formula; symmetry; method; highest polar longitudinal frequency [cm-1]
sodium cuprate(III); C2/m; r²SCAN; 723